Computed values

| compound | system | functional | remark | C_Q (e²qQ/h) of ²H [MHz] | quadrupolar asymmetry parameter η_Q |
|---|---|---|---|---|---|
| InGaZnO₄ in a low-density amorphous state at 5.53 g/cm³ | H atom (neighbours In at 1.69 Å (which has 4 O); nearest O at 2.42 and 2.87 Å) at an O vacancy holding two H (charge 0; as two H on metals; the missing O was bonded to 1 In, 1 Ga and 1 Zn; nearest metals Zn at 2.6 Å, In at 2.6 Å, Ga at 2.7 Å, Zn at 2.9 Å and Zn at 3.2 Å) | HSE06 on r²SCAN geometries | such values missed their lab check, which had only other elements; a learned potential made the glass | 0.069 | 0.08 |